orthorhombic SrCaMnTe3 (No. 63) by r²SCAN+rVV10 → magnitude of the Mn spin magnetic moment with spin-orbit coupling 4.26 μB
tetragonal TaVGe (No. 129) by r²SCAN → magnitude of the V spin magnetic moment with spin-orbit coupling 0.52 μB
trigonal NiGeIrO6 (No. 163) by r²SCAN+U → magnitude of the Ni spin magnetic moment with spin-orbit coupling 1.70 μB, magnitude of the Ir spin magnetic moment with spin-orbit coupling 0.89 μB, magnitude of the O spin magnetic moment with spin-orbit coupling 0.14 μB
CeAuIn (P-62m) by r²SCAN → magnitude of the Ce spin magnetic moment with spin-orbit coupling 1.00 μB, net spin magnetisation including spin-orbit coupling 1.06 μB per formula unit
monoclinic PuBr2Cl4 (No. 12) by r²SCAN+rVV10 → magnitude of the Pu spin magnetic moment with spin-orbit coupling 3.73 μB, net spin magnetisation including spin-orbit coupling 3.86 μB per formula unit
monoclinic MnNb2Te6 (No. 12) by r²SCAN+rVV10 → magnitude of the Mn spin magnetic moment with spin-orbit coupling 3.50 μB
Ba2UN3 (Cmme) by r²SCAN → magnitude of the U spin magnetic moment with spin-orbit coupling 0.29 μB
monoclinic Na2LiNpO4 (No. 10) by r²SCAN → magnitude of the Np spin magnetic moment with spin-orbit coupling 1.60 μB, net spin magnetisation including spin-orbit coupling 1.90 μB per formula unit
AmO2 (Fm-3m) by r²SCAN → magnitude of the Am spin magnetic moment with spin-orbit coupling 4.65 μB, magnitude of the O spin magnetic moment with spin-orbit coupling 0.14 μB, net spin magnetisation including spin-orbit coupling 4.84 μB per formula unit
monoclinic Cs2RbPuCl6 (No. 14) by r²SCAN+U → magnitude of the Pu spin magnetic moment with spin-orbit coupling 4.55 μB, net spin magnetisation including spin-orbit coupling 4.85 μB per formula unit
double perovskite Sr2CuIrO6 by r²SCAN+U → magnitude of the Cu spin magnetic moment with spin-orbit coupling 0.69 μB, magnitude of the Ir spin magnetic moment with spin-orbit coupling 1.05 μB
tetragonal K2RaPtO4 (No. 119) by r²SCAN → magnitude of the Pt spin magnetic moment with spin-orbit coupling 0.58 μB
TlCoUS3 (Cmcm) by r²SCAN → magnitude of the Co spin magnetic moment with spin-orbit coupling 1.89 μB, magnitude of the U spin magnetic moment with spin-orbit coupling 1.82 μB, net spin magnetisation including spin-orbit coupling 0.11 μB per formula unit
tetragonal Li4Ba2InSb3 (No. 115) by r²SCAN+rVV10 → magnitude of the In spin magnetic moment with spin-orbit coupling 0.15 μB, net spin magnetisation including spin-orbit coupling 0.99 μB per formula unit
rhombohedral GdTaC2 (No. 166) by r²SCAN → magnitude of the Gd spin magnetic moment with spin-orbit coupling 6.89 μB
tetragonal U2Co2In (No. 127) by r²SCAN → magnitude of the U spin magnetic moment with spin-orbit coupling 1.67 μB, magnitude of the Co spin magnetic moment with spin-orbit coupling 0.87 μB, net spin magnetisation including spin-orbit coupling 2.77 μB per formula unit
Hf3FeRh2GaAl2 (Imm2) by r²SCAN → magnitude of the Fe spin magnetic moment with spin-orbit coupling 2.13 μB, net spin magnetisation including spin-orbit coupling 1.95 μB per formula unit
monoclinic K2BaPuBr8 (No. 10) by r²SCAN+U → magnitude of the Pu spin magnetic moment with spin-orbit coupling 3.85 μB, net spin magnetisation including spin-orbit coupling 3.88 μB per formula unit
tetragonal CmMnPO (No. 129) by r²SCAN → magnitude of the Cm spin magnetic moment with spin-orbit coupling 6.14 μB, magnitude of the Mn spin magnetic moment with spin-orbit coupling 3.61 μB
Tl2NpBr2Cl4 (C2/m) by r²SCAN+U → magnitude of the Np spin magnetic moment with spin-orbit coupling 2.74 μB, net spin magnetisation including spin-orbit coupling 2.88 μB per formula unit
rhombohedral Mg2MnIrO6 (No. 146) by r²SCAN+U → magnitude of the Mn spin magnetic moment with spin-orbit coupling 3.14 μB, magnitude of the Ir spin magnetic moment with spin-orbit coupling 0.55 μB, net spin magnetisation including spin-orbit coupling 2.19 μB per formula unit
PaZrI6 (P-31m) by r²SCAN+rVV10 → magnitude of the Pa spin magnetic moment with spin-orbit coupling 1.17 μB
Sr2IrPt3As4 (P-4m2) by r²SCAN → magnitude of the Ir spin magnetic moment with spin-orbit coupling 0.15 μB, net spin magnetisation including spin-orbit coupling 0.24 μB per formula unit
monoclinic Cs2Hg2UCl6 (No. 12) by r²SCAN+rVV10 → magnitude of the U spin magnetic moment with spin-orbit coupling 1.76 μB, net spin magnetisation including spin-orbit coupling 1.90 μB per formula unit